DFT results

non-polar orthorhombic (Pbcn) HfO2 with S on 6.25% of the anion sites, Hf32O60S4 supercell, cell shape and volume relaxed to zero stress by r2SCAN+rVV10 -> cell volume per cation 37.39 Å3
5-cation-layer CeO2(111) slab (fluorite, Fm-3m) in vacuum, 3 HF adsorbed on each surface per 51 Å² cell by r2SCAN+rVV10 (remark: not checked against measurements) -> average bond length d of surface F atoms with 1 cation neighbor 2.14 Å, mean QTAIM charge of surface fluorine bonded to 1 cation -0.70 e, average metal–fluorine bond distance for surface F bonded to 3 cations 2.41 Å, mean net Bader charge of surface F coordinated to 3 metal atoms -0.76 e, average metal–oxygen bond distance for surface O bonded to 3 cations 2.25 Å, mean net Bader charge of surface O coordinated to 3 metal atoms -1.12 e
beta-Si3N4 (space group P63/m), vacancy of N next to interstitial H, on the N site with 3 Si neighbours at a mean 1.74 Å, net spin 0 μB at charge 0 and 1 μB at charge -1, in a metastable form at charge 0 by HSE06 (remark: one charge is never the lowest (negative U); one vibration describes it poorly; such values missed their lab check) -> SHR in charge state 0, from the geometry of charge state -1 29, effective harmonic phonon energy of the q = 0 potential energy curve in the 0/-1 configuration coordinate diagram 47 meV, SHR in charge state -1, from the geometry of charge state 0 30, effective harmonic phonon energy of the q = -1 potential energy curve in the 0/-1 configuration coordinate diagram 42 meV, PL FWHM (0 K, hole capture, initial charge -1) 0.54 eV
free-standing HfO2 slab (parent phase: polar orthorhombic Pca21, orientation: (100), cation layers: 6), polar c axis, 1 × (3 O → 2 N) per 25 Å² cell on each surface by one-shot HSE06 on r2SCAN+rVV10 orbitals and geometries (remark: not checked against measurements; the bare film is only metastable) -> net energy cost per swap of 3 O in the bare film for 2 N, supplied by NH3 with loss of H2O (negative if downhill) 4.887 eV, IE shift vs. bare film (from bulk Ev, avg. of both faces) 0.20 eV